Calculated properties

We ran RPBE on AgRu (P-6m2) and found that its density of states within about 0.4 eV of the Fermi energy is 1.334 states/eV per atom.
We ran DFT (PBE) on Mg2HfSiO6 (R3) and found that its conduction-band effective mass is 0.48 m0.
We ran PBE+rVV10L on hcp silver (P63/mmc) and found that its density of states within about 0.2 eV of the Fermi energy is 0.290 states/eV per atom and its mean Fermi speed is 13.16 10⁵ m/s.
When ScInN2 (P4/mmm) (+1.5% uniaxial strain along [001]) is calculated with DFT (PBEsol), the mean strain normal to the load axis is -0.390 %.
When Hg2SSe (P3m1) is calculated with DFT (PBEsol), the mean atomic volume is 27.3 Å3/atom.
When magnesium oxide is calculated with DFT (PBE), the density ρ is 3.495 g/cm^3, the average nearest-neighbor distance is 2.123 Å, the a is 4.247 Å and the average nearest-neighbor distance at the 6-coordinate Mg site is 2.123 Å. Measurements on it find a density of 3.58 g/cm³ (magnesia) and a = 4.2 Å (periclase, fully sintered).
When CdZnO2 (Pmc21) (ordering with P1 symmetry, 67% of pairs unlike) is calculated with MACE-MPA-0 (machine-learned potential), the formation energy per atom is -1.35 eV/atom.
We ran DFT (PBE) on PtInAl (F-43m) (ε_biax = +3.6% in the (001) plane, all other strains zero) and found that its density of states within about 0.2 eV of the Fermi energy is 0.415 states/eV per atom, its mean Fermi speed is 10.23 10⁵ m/s, its E_strained − E_unstrained is 34.72 meV/atom and its half-trace of the in-plane stress tensor (compression negative) is 7.080 GPa.
When an ultrathin sheet of tungsten diselenide (lattice parameters set to WS2 values) is calculated with DFT (PBE), the conduction band minimum below the vacuum level is 3.39 eV.
We ran PBE+D3(BJ) on Ti2V2S7Se (Pm) and found that its net magnetic moment μ is 0.13 μB per atom.
When an ultrathin sheet of cadmium chloride is calculated with DFT (PBEsol), the conduction band minimum below the vacuum level is 3.95 eV.
When gamma-silicon nitride (Fd-3m) is calculated with PBE+D3, the conduction-band effective mass is 0.38 m0. Experiment gives Si3N4 (amorphous) an electron mass of 0.5 m_e (film, approximate value).
When wurtzite beryllium sulfide (P63mc) is calculated with rSCAN, the calculated bandgap is 4.02 eV. In the lab, BeS (F-43m) shows a band gap of 5.5 eV.
We ran DFT (PBE) on an ultrathin sheet of Zr3S5Te (remark: doubtful) and found that its E_vac − E_VBM is 5.16 eV.
When NbCr6Ru6B8 (P6/m) is calculated with DFT (PBE), the mean atomic volume is 10.2 Å3/atom.
When Ni3PtSi4 (Pm) (-1.2% uniaxial strain along [001]) is calculated with PET-OMAD-S (machine-learned potential), the mean atomic volume is 12.6 Å3/atom.
We ran DFT (PBEsol) on LiAg2Tl (I4/mmm) (remark: doubtful) and found that its mean Fermi speed is 10.67 10⁵ m/s.
We ran rev-vdW-DF2 on tin selenide (P4/nmm) (remark: doubtful) and found that its lowest zone-centre optic mode frequency (negative when imaginary) is 51.38 cm⁻¹.
When WMoO4 (Pnc2) is calculated with RPBE, the density of states within about 0.4 eV of the Fermi energy is 0.350 states/eV per atom.
When wurtzite silicon carbide (-0.75% (0001) biaxial strain) is calculated with DFT-LDA, the harmonic mean of the directional hole effective masses is 0.754 m0, the E_strained − E_unstrained is 2.265 meV/atom and the half-trace of the in-plane stress tensor (compression negative) is -4.807 GPa. In the lab, unstrained SiC (alpha, wurtzite, P63mc) shows a hole mass of 1 m_e (300 K).
When C15b HfNi5 ([110], [001] shear strain component = +3%) is calculated with DFT (PBEsol), the E_strained − E_unstrained is 3.633 meV/atom and the shear component of the stress tensor is 3.272 GPa.
We ran PBE+D3(BJ) on TiMoSe4 (P-6m2) and found that its a is 3.355 Å, its c-axis length is 12.50 Å, its density ρ is 6.263 g/cm^3, its average nearest-neighbor distance is 2.539 Å, its minimum distance from Mo to its nearest neighbors is 2.541 Å and its first-shell Mo bond distance (max.) is 2.541 Å.
When W4S3Se5 (P3m1) (ε_biax = +2% in the (0001) plane, all other strains zero) is calculated with PET-OMat-S+D3(BJ) (machine-learned potential), the E_strained − E_unstrained is 11.62 meV/atom and the half-trace of the in-plane stress tensor (compression negative) is 4.699 GPa.
We ran DFT (PBE) on In2GaAlO6 (Cm) (+1% biaxial strain in the (001) plane) and found that its first-shell Ga bond distance (max.) is 2.222 Å and its perpendicular strain ε_⊥ along the (001) normal is -0.413 %.
When Pt4SSe7 (P3m1) is calculated with rev-vdW-DF2, the density ρ is 9.334 g/cm^3, the average nearest-neighbor distance is 2.521 Å, the a is 3.760 Å, the c-axis length is 19.83 Å and the average nearest-neighbor distance at the 6-coordinate Pt site is 2.524 Å.
We ran PET-OMat-S (machine-learned potential) on Ru4Ir (I4/mmm) and found that its mean atomic volume is 13.9 Å3/atom.
When SnSi4C5 (Cm) (+1% strain along [010], no Poisson relaxation) is calculated with GFN1-xTB (tight binding) (remark: doubtful), the harmonic mean of the directional hole effective masses is 0.808 m0.
When LiCuS (P42/mmc) is calculated with DFT (PBE), the mean atomic volume is 14.6 Å3/atom.
When arsenic pentoxide (Fdd2) (-1.2% (100) biaxial strain) is calculated with DFT (PBEsol), the E_strained − E_unstrained is 0.930 meV/atom and the half-trace of the in-plane stress tensor (compression negative) is -0.561 GPa.
We ran DFT (PBEsol) on Ge3Sn (Cm) and found that its mean atomic volume is 25.7 Å3/atom.
When Fe2Co5 (I4/mmm) (-1.5% (001) biaxial strain) is calculated with DFT (r2SCAN), the net magnetic moment μ is 2.07 μB per atom.
When CaPbZr2O6 (I-42m) is calculated with DFT (PBE) (remark: doubtful), the conduction-band effective mass is 0.49 m0.